Al3Zr (space group I4/mmm), D023 structure by PBEsol + non-self-consistent spin-orbit coupling on rescaled r²SCAN geometries (remark: not checked against measurements) → area-normalized bulk ballistic conductance G_bal/A along [1-1-1] at room temperature 0.315 ×10¹⁵ S/m²
HfN (space group Fm-3m) by DFT (r2SCAN) (remark: not checked against measurements) → area-normalized bulk ballistic conductance G_bal/A along [10-1] at room temperature 1.15 ×10¹⁵ S/m²